First-principles data

ordered Ga0.5Al0.5N (space group P-6m2) by DFT (PBE) -> a 3.321 Å, length of lattice vector c 4.520 Å, theoretical density 4.798 g/cc, nearest-neighbor distance averaged over all atoms 1.917 Å
TaMnGe4 (tantalum manganese germanide) (space group C2/m), uniaxial strain ε = -1.2% along [010] by DFT (PBEsol) -> V/N 14.7 Å^3/atom
ordered Sn0.5Si0.5O2 (space group P-6m2) by DFT (PBEsol) -> V/N 22.4 Å^3/atom
ordered SnGeSe0.5S0.5 (space group P4mm) by DFT (LDA) (remark: doubtful) -> density of states within about 0.2 eV of the Fermi energy 0.307 states/eV per atom